Computed values

Q: What does HSE06 ΔSCF give for an As atom (bonded to 1 As at 2.52 Å, 1 Ga at 2.53 Å and 1 In at 2.63 Å; 1.0 Å into the In0.5Ga0.5As from the interface) in a stack of Al₂O₃ on In₀.₅Ga₀.₅As(001) (As-term.) (remark: atoms' shifts narrowly missed their lab check; one small model of the interface; the alloy is an ordered stand-in)?
A: The arsenic 3d binding energy minus its average over the interior of the In₀.₅Ga₀.₅As is 0.29 eV.

Task: estimate the HSE06 ΔSCF on r2SCAN geometries result for Hf on Ga's site in zinc-blende GaAs (space group F-43m) (charge +1, atom: As with 4 Ga at 2.45 to 2.46 Å, 4.7 Å from the defect) (remark: such values missed their lab check; one k-point can split like atoms by about 0.3 eV).
Answer: ΔBE(As 3d) vs. defect-free bulk 0.22 eV

Q: What does HSE06 ΔSCF on r2SCAN geometries give for a V_Ga-V_As pair in CuAu-I ordered In₀.₅Ga₀.₅As (In and Ga in alternate (001) planes (the real alloy is mostly random), charge 0, atom: As with 1 Ga at 2.43 Å and 2 In at 2.58 to 2.59 Å, 2.2 Å from the defect) (remark: such values missed their lab check; one k-point can split like atoms by about 0.3 eV)?
A: The ΔBE(As 3d) vs. defect-free bulk is -0.69 eV.